First-principles data

crystal & symmetry & case & method & remark & result \\
\hline
SrLi4Ge3 & P4/mmm, #123 & - & DFT (LDA) & - & theoretical energy gap 0.0 eV \\
Bi2Sn3Sb6 & R3m, #160 & under 1 GPa & DFT (r2SCAN) & - & relative volume variation -2.343 % \\
In5GaAlN7 & R3m, #160 & - & DFT-PBEsol & - & mh* (harmonic average over directions) 0.646 m_e \\
V3AuN & Pm-3m, #221 & - & DFT-PBEsol & - & theoretical energy gap 0.0 eV \\
Nb4ZrC3 & P63/mmc, #194 & - & DFT (r2SCAN) & - & theoretical energy gap 0.0 eV \\
Al4CO4 & Cmc21, #36 & [010], [100] shear strain component = +4.5% & DD-RSH-CAM & - & theoretical energy gap 6.5 eV \\
Li2CdSiS2Se2 & C2, #5 & - & PET-MAD-S 1.6 (machine-learned potential) & without LO-TO splitting & highest optical phonon frequency at Γ 503 1/cm \\
BaPb3S4 & P4/mmm & - & DFT-PBEsol & without LO-TO splitting & highest optical phonon frequency at Γ 234 1/cm \\